Simulation summary

r2SCAN+rVV10 on rescaled rev-vdW-DF2 geometries gives subsurface fluorine occupying an interstitial position in Si-terminated Mo₃Si(110) (the most weakly bound atom of an adsorbed layer of 10.3 F atoms/nm² (7 per cell), with the others left on the surface, most stable site 2.15 to 4.3 Å deep) (remark: the same calculation in rev-vdW-DF2 missed its lab check on pure metals; reference state: metastable, as a structure with another adatom moved lies lower) an energy relative to F on the surface of 4.77 eV.